Calculated properties

La2Ag3CuAl4 (C222, no. 21), Sr(La) defect, 1/6 substitution by HSE06 => electronic density of states near the Fermi level (within about 0.4 eV) 0.464 states/eV per atom
La3Te4 (I-43d, no. 220), S(Te) defect, 1/16 substitution by PBEsol => electronic density of states near the Fermi level (within about 0.4 eV) 0.751 states/eV per atom
Mg2Cd3S5 (Imm2), (100) surface, 8.1 Å film by LDA (remark: doubtful: it includes the strain energy of another functional's geometry) => specific surface energy 0.58 J/m^2
TiIrAu (C2/m, no. 12), (100) surface, film thickness 13.1 Å by r²SCAN => specific surface energy 1.96 J/m^2
La8GeSe7 (I4/mmm, no. 139), neutral H(i) defect, supercell size: 32 atoms by r²SCAN+SOC => electronic density of states near the Fermi level (within about 0.4 eV) 0.504 states/eV per atom
LaPd6Bi (P4/mmm), neutral La vacancy, 32-atom cell, from the pure elements by HSE06 (remark: doubtful: it includes the strain energy of another functional's geometry) => formation enthalpy 4.91 eV
La4Y2C3Se3 (C2/m) by PBEsol => G_Hill 50.64 GPa, VRH-averaged elastic modulus E 127.5 GPa, largest normal-mode wavenumber at the simulation cell's Brillouin-zone center 393.7 1/cm, ν_VRH 0.259, polycrystalline longitudinal sound velocity 5.007 km s⁻¹, transverse sound velocity v_t of the polycrystalline aggregate 2.855 km s⁻¹
Ca2Al2O5 (Ima2), Ag substituting for Ca, 1 in 8 by r²SCAN+D3(BJ)-ATM => substitutional energy 7.37 eV
beta-K2SO4-type Ba2SiO4, Bi(Si) defect, 1/4 substitution by optB88-vdW => M_tot per cell 0.999 Bohr magnetons, maximum local spin moment 0.264 Bohr magnetons
BaPdAs (P-6m2, no. 187), (11-20) surface, film thickness 4.3 Å by TM (remark: doubtful) => electronic density of states near the Fermi level (within about 0.2 eV) 1.111 states/eV per atom
Ga5Al3N8 (R3m, no. 160), B(Ga) defect (site 4 of 5), B doping level: 5% by HSE06 => a-axis lattice constant 3.127 angstrom, length of lattice vector c 61.26 angstrom, average nearest-neighbor distance at the 4-coordinate dopant site 1.677 angstrom, relative change in mean atomic volume -1.818 %
Ta2RuN3 (P-62m, no. 189), (10-10) surface, film thickness 17.7 Å by HSE12 => electronic density of states near the Fermi level (within about 0.2 eV) 0.251 states/eV per atom
RuRh3 (P63/mmc), (0001) surface, 4.3 Å film by HISS (remark: doubtful) => electronic density of states near the Fermi level (within about 0.2 eV) 0.894 states/eV per atom
AgH3NBr (P2_1/m, no. 11) by r²SCAN+D3(BJ)-ATM => ΔE_f -0.47 eV/atom
Cd4S3Te (R3m, no. 160), (11-20) surface, film thickness 6.3 Å by r²SCAN => specific surface energy 0.38 J/m^2
ZrTaW2C4 (P2_1/m, no. 11), (010) surface, film thickness 4.7 Å by HSE06 => electronic density of states near the Fermi level (within about 0.2 eV) 0.300 states/eV per atom